Simulation summary

Q: What does r2SCAN give for ZnTe (F-43m) with 6.25% of the Zn atoms replaced by Ga (1.1×10²¹ cm⁻³) (periodic array of neutral dopants, at the undoped r2SCAN+rVV10 lattice, site symmetry -43m) (remark: not checked against measurements)?
A: The mean nearest-neighbour distance of gallium is 2.758 angstrom, the Ga off-center displacement is 0.00 angstrom, the magnetic moment per impurity atom is 0.92 Bohr magnetons and the average bond length of the replaced host atom before doping is 2.633 angstrom.

Q: What does r2SCAN give for F-43m InP containing 3.1×10²⁰ cm⁻³ of Ga_In defects (1.56% of In sites) (periodic array of neutral dopants, at the undoped r2SCAN+rVV10 lattice, site symmetry -43m) (remark: not checked against measurements)?
A: The mean nearest-neighbour distance of gallium is 2.402 angstrom, the Ga off-center displacement is 0.00 angstrom and the average bond length of the replaced host atom before doping is 2.549 angstrom.